We ran PBEsol+DMFT on a substitutional chromium impurity at the iron site (Cr_Fe) in NiCo2FeB4 (Pm) (1 in every 4 substituted) and found that its largest paramagnetic-state d-shell local moment at long times is 0.343 μ_B and its maximum instantaneous local moment of a d shell is 1.863 μ_B.
When a thin film exposing the (100) face of Pt8Fe (t_film ≈ 8 Å, surface ∥ parent {110}_cubic, outermost Pt → Ag) is calculated with PBEsol+DMFT, the largest paramagnetic-state d-shell local moment at long times is 2.923 μ_B and the maximum instantaneous local moment of a d shell is 3.047 μ_B.